GaPO₄ (framework type CAN) at T = 290 K and p = 8 bar, pure CF₄ | VASP (PBE-TS) | isosteric heat q_st: 42.7 kJ mol⁻¹ | diffusion barrier height: 0.218 RT